DFT results

| Compound | Symmetry | Functional | Result |
|---|---|---|---|
| Ba3CoN2F | P4/mmm | DFT-r2SCAN | average Bader charge of Ba 1.33 e; average Bader charge of Co 0.23 e; average Bader charge of N -1.66 e; average Bader charge of F -0.88 e |
| Ag3ZrCl7 | Cm | r2SCAN+rVV10 | average Bader charge of Ag 0.60 e; average Bader charge of Zr 2.43 e; average Bader charge of Cl -0.61 e |
| CdZnS2 | P3m1 | DFT-r2SCAN | average Bader charge of Cd 0.93 e; average Bader charge of Zn 0.98 e; average Bader charge of S -0.95 e |
| Zn2InSn2 | P4/mbm | DFT-r2SCAN | average Bader charge of Zn -0.09 e; average Bader charge of In 0.10 e; average Bader charge of Sn 0.03 e |
| Co2MnTi3(PO4)6 | P1 | r2SCAN+U | average Bader charge of Co 1.52 e; average Bader charge of Mn 1.63 e; average Bader charge of Ti 2.48 e; average Bader charge of P 3.90 e; average Bader charge of O -1.48 e |
| Sc4BiSbSe2 | P2/m | DFT-r2SCAN | average Bader charge of Sc 1.57 e; average Bader charge of Bi -1.52 e; average Bader charge of Sb -1.66 e; average Bader charge of Se -1.56 e |
| RbCaHgBr5 | C2/c | r2SCAN+rVV10 | average Bader charge of Rb 0.86 e; average Bader charge of Ca 1.57 e; average Bader charge of Hg 0.72 e; average Bader charge of Br -0.63 e |
| ScPtSn | P-62m | DFT-r2SCAN | average Bader charge of Sc 1.64 e; average Bader charge of Pt -1.81 e; average Bader charge of Sn 0.17 e |
| Li4MnFeO6 | C2 | r2SCAN+U | average Bader charge of Li 0.90 e; average Bader charge of Mn 1.98 e; average Bader charge of Fe 1.94 e; average Bader charge of O -1.25 e |
| IrZnGa4 | I4/mcm | DFT-r2SCAN | average Bader charge of Ir -1.40 e; average Bader charge of Zn 0.32 e; average Bader charge of Ga 0.27 e |
| Rb3CePr2Se6 | C2/m | r2SCAN+rVV10 | average Bader charge of Rb 0.79 e; average Bader charge of Ce 1.82 e; average Bader charge of Pr 1.90 e; average Bader charge of Se -1.33 e |
| Mg2Zr3NiIr2Al | Amm2 | DFT-r2SCAN | average Bader charge of Mg 1.50 e; average Bader charge of Zr 1.50 e; average Bader charge of Ni -3.00 e; average Bader charge of Ir -2.90 e; average Bader charge of Al 1.31 e |